Calculated properties

C segregant at the Σ3 (111)[1-10] STGB in bcc W, one segregated atom for every 0.70 nm² of boundary by DFT-PBEsol (remark: the same calculation in r2SCAN missed its lab check) -> min E_seg vs. interstitial solute in bulk W (E_seg < 0: segregation favored) -3.11 eV
nitrogen at the coincidence-lattice interface between the (001) faces of W and TiN, 1 solute per 0.80 nm², 8:9 surface unit cell match, twist angle 45°, TiN strain -0.2% and -0.2% by DFT-PBEsol (remark: not checked against measurements; an idealized interface, with no sites tried inside the TiN) -> min E_seg vs. interstitial solute in bulk W (E_seg < 0: segregation favored) -3.27 eV